Simulation summary

formula; space group; case; functional; result
ScFe2CP; Cmcm; Zr substituting for Sc, 1 in 6; DFT (r2SCAN); substitutional energy 0.02 eV
HfTi2Te6; P-31c; -; rev-vdW-DF2; formation enthalpy -0.74 eV/atom
VIr4Ga3; C2/m; Hg substituting for Ga (next to 8 Ir and 4 V), 1 in 12; PET-OMat-S (machine-learned potential); substitutional energy 2.18 eV
NaCdVO4; Cmcm; Cl_O center (2-fold site), 1 in 16; DFT (PBEsol); substitutional energy 2.65 eV